Simulation summary

* intermetallic NbW(100) surface (Cmmm, #65), film thickness 8.1 Å: GGA-PBE mean nearest-neighbour distance 2.695 Å, z<sub>max</sub> − z<sub>min</sub> of the slab's atomic positions 6.362 Å, minimum interatomic distance 2.637 Å
* SnO<sub>2</sub> (tin oxide) (P3<sub>1</sub>21, #152), (0001)-oriented surface, film thickness 6.4 Å: GGA-PBE mean nearest-neighbour distance 2.000 Å, z<sub>max</sub> − z<sub>min</sub> of the slab's atomic positions 2.993 Å, minimum interatomic distance 1.948 Å